Within r²SCAN on r²SCAN+rVV10 geometries, the 3-cation-layer rutile (P42/mnm) SnO2(101) slab in vacuum (clean slab) (remark: not checked against measurements) is found to have a surface energy (mean of both faces) of 1.74 J/m2, an energy relative to the bulk rutile (P42/mnm) phase of 981.4 meV per cation and a magnitude of the difference between its faces' vacuum levels of 0.00 eV.
an unsupported (112) nanosheet comprising 8 cationic layers of t-HfO2 (P42/nmc) (reference cell for hkl: 3.6 × 3.6 × 5.2 Å, adsorbate loading per face: 4 H2O per 36 Å²) was studied in one-shot HSE06 on r²SCAN+rVV10 orbitals and geometries (remark: the same calculation in r2SCAN+rVV10 missed its lab check; it may have no barrier to the lower form; only metastable), where its surface energy (mean of both faces, relative to the crystal and free H2O at 0 K) equals -0.41 J/m2.
Within one-shot HSE06 on r²SCAN+rVV10 orbitals and geometries, an unsupported 8-cation-layer Hf0.5Zr0.5O2 (111) slab cleaved from the centrosymmetric orthorhombic Pbcn phase (bare slab with cations ordered in alternating Hf and Zr planes, Miller indices for a 4.9 × 5.7 × 5.2 Å cell) (remark: not checked against measurements; it may have no barrier to the lower form; only metastable) is found to have a surface energy (mean of both faces) of 1.28 J/m2 and an energy relative to the bulk monoclinic (P21/c) phase of 324.5 meV per cation.
an isolated slab of 8 cation layers cleaved from bulk Fm-3m fluorite CeO2 parallel to (110) (1 × 3 O removed and 1 × 2 N added per 42 Å² of each surface) was studied in PBEsol on r²SCAN+rVV10 geometries (remark: not checked against measurements), where its surface energy (mean of both faces, relative to the crystal and free NH3 and H2O at 0 K) equals 3.01 J/m2, its energy relative to the bulk cubic (fluorite, Fm-3m) phase and free NH3 and H2O at 0 K equals 976.8 meV per cation, its energy change from the bare film (per 3 O replaced by 2 N, taking up NH3 and giving off H2O, negative if favorable) equals 4.814 eV and its magnitude of the difference between its faces' vacuum levels equals 0.00 eV.
Experiment gives W (Im-3m) a mean surface energy of 2.9 J/m² (crystal-vapor). Within RPBE on rescaled PBEsol geometries, the (523) surface of W [Im-3m] (unreconstructed, vicinal to (211)) (remark: not checked against measurements) is found to have a surface energy of 3.35 J/m2.
Within LDA on rescaled PBEsol geometries, the (153) face of N1 Ti1 [Fm-3m, no. 225] (unreconstructed, vicinal to Ti-terminated (111), lowest-energy step-edge termination (PBEsol, midway chemical potentials), least-coordinated atom Ti with 3 neighbours, 1 excess N atom per period relative to bulk and terraces) (remark: not checked against measurements) is found to have a surface energy (chemical potentials midway between the pure elements' limits) of 3.19 J/m2.
a free-standing (001) film of 10 cation layers cut from α-PbO2-type (Pbcn) GeO2 (indexed on a 4.3 × 5.3 × 4.8 Å cell, bare) was studied in LDA on r²SCAN+rVV10 geometries (remark: not checked against measurements), where its surface energy (mean of both faces) equals 1.57 J/m2.
When Co (Fm-3m) is measured, the mean surface energy is 2.282 J/m² (high temperature, near melting point). The (401) face of Co [Fm-3m, no. 225] (non-reconstructed, misoriented from the (100) plane) was studied in GGA-PBEsol (remark: not checked against measurements), where its surface energy equals 3.12 J/m2.
a free-standing (001) film of 6 cation layers cut from antipolar orthorhombic (Pbca) ZrO2 (indexed on a 10.1 × 5.3 × 5.1 Å cell, at -1.5% biaxial strain, bare) was studied in one-shot HSE06 on r²SCAN+rVV10 orbitals and geometries (remark: not checked against measurements; it may have no barrier to the lower form; only metastable), where its surface energy (mean of both faces, relative to the equally strained crystal) equals 1.69 J/m2 and its energy relative to the bulk monoclinic (P21/c) phase without strain equals 524.3 meV per cation.
The (597) face of Ni1 Si2 (CaF2 type, unreconstructed, vicinal of (111), intact Si-Ni-Si terrace layer, 2nd lowest-energy edge (PBEsol, midpoint μ), min. CN = 5 at Si, ΔN_Si = +1 per period vs. bulk + terraces) was studied in LDA on rescaled PBEsol geometries (remark: not checked against measurements), where its surface energy (chemical potentials midway between the pure elements' limits) equals 1.47 J/m2.
Within one-shot HSE06 on r²SCAN+rVV10 orbitals and geometries, a free-standing 4-cation-layer (0001) slab of hexagonal P-3m1 La2O3 (Miller indices referred to a 3.9 × 3.9 × 6.1 Å cell, 2×2 surface cell, 1 H2O adsorbed per 53 Å² cell on each surface) (remark: the same calculation in r2SCAN+rVV10 missed its lab check; it may have no barrier to the lower form; only metastable) is found to have a surface energy (mean of both faces, relative to the crystal and free H2O at 0 K) of 0.47 J/m2 and an energy change from the bare film (per H2O taken up, negative if favorable) of -0.830 eV.
Experimentally, Pt (Fm-3m) has a mean surface energy of 2.28 J/m² (polycrystal). Within LDA on rescaled PBEsol geometries, the (132) face of Pt [Fm-3m, no. 225] (non-reconstructed, misoriented from the (111) plane) (remark: not checked against measurements) is found to have a surface energy of 2.38 J/m2.